DFT results

Within HSE06@PBE, the (11-20) surface of Zn2SSe in P3m1 (3.9 Å film) is found to have an ionisation energy of 6.91 eV.
A sheet of ordered Hf0.5Ti0.5S2 in P2/m (1L) was studied in PBE+D3(BJ), where its effective mass of electrons equals 0.38 m_0.
Within PBE, Al4Sb3As in P-43m is found to have a heat of formation of -0.25 eV/atom.
A sheet of lead bismuth selenide (PbBi2Se4) in R-3m (2-layer stack) was studied in HSE06, where its theoretical Eg^dir equals 0.936 eV. Measurements on bulk PbBi2Se4 (R-3m) find a band gap of 0.32 eV.